Compound; Space group; Case; Theory; Cell volume per atom [Å^3/atom]
Ti6N; P-31m; -; PBEsol; 15.0
In3PAsSb; P3m1; -; LDA; 28.3
Al6PAs5; C222; +1.5% biaxial strain in the (001) plane; GFN1-xTB (tight binding); 21.8
Mg3HgTe4; P-43m; at 4 GPa; HSE06; 31.3
Al2AsSb; P-4m2; under biaxial strain of -1.2% in the (001) plane; rSCAN; 25.7
MgRh5; R32; -1.2% biaxial strain in the (0001) plane; HSE12s; 13.5
TaIr5; Cmmm; under biaxial strain of +1.5% in the (001) plane; r2SCAN+rVV10+SOC; 14.8
NiPtAl2; P4/mmm; -; rVV10; 13.7
Ni2InSn; P4/mmm; -; LDA; 14.7
1T-hafnium ditelluride; -; -; HSE06+D3(BJ); 28.1
InGeSb2; R-3m; -; AM05; 25.9
GaPSe4; P-42c; -; optB88-vdW; 28.6
V6IrGe; Pm-3; -; PET-OMat-S (machine-learned potential); 13.6
BaRuIrGe2; I-4m2; -; LDA; 19.8
Mg6SO3Se2; P1; under biaxial strain of +3% in the (100) plane; PBEsol; 17.8
Ba2Ag2SO3; Fmmm; -; HSE06; 19.3